Computed values

an m-ZrO₂ (1̄11) slab in vacuum (P21/c, 6 cation layers) (unpassivated, 1 Al_Zr and 1 F_O per 44 Å² cell, sited in the outermost cation layer) was studied in r2SCAN on r2SCAN+rVV10 geometries (remark: not checked against measurements), where its E_sol per Al (corundum + HF → monoclinic ZrO₂ + H₂O) equals -0.569 eV per Al and its dopant-induced shift in the vacuum-level step ΔE_vac (dopant side minus far side) equals 0.01 eV.